{"formula": "Sm-type Li", "xc": "DFT (r2SCAN)", "resistivity at 300 K of a square wire 8 nm wide in r2SCAN, with any correction for spin-orbit coupling [μΩ cm]": 20.9, "Drude lifetime of the electrons at 300 K in r2SCAN, with any correction for spin-orbit coupling [fs]": 11.7, "phonon-limited resistivity at 77 K by Ziman's formula in r2SCAN, with any correction for spin-orbit coupling [μΩ cm]": 1.12, "plasma energy in r2SCAN, with any correction for spin-orbit coupling [eV]": 6.76, "rise of the phonon-limited resistivity with temperature at 300 K in r2SCAN, with any correction for spin-orbit coupling [% per K]": 0.379, "ratio of the highest to the lowest resistivity by direction": 1.07}
{"formula": "Sc₅O₇", "sg": "C2/m, monoclinic", "xc": "DFT (r2SCAN)", "resistivity at 300 K of a square wire 8 nm wide in r2SCAN, with any correction for spin-orbit coupling [μΩ cm]": 42.7, "Drude lifetime of the electrons at 300 K in r2SCAN, with any correction for spin-orbit coupling [fs]": 14.2, "phonon-limited resistivity at 77 K by Ziman's formula in r2SCAN, with any correction for spin-orbit coupling [μΩ cm]": 2.86, "plasma energy in r2SCAN, with any correction for spin-orbit coupling [eV]": 2.48, "rise of the phonon-limited resistivity with temperature at 300 K [% per K]": 0.480, "ratio of the highest to the lowest resistivity by direction in r2SCAN, with any correction for spin-orbit coupling": 6.27}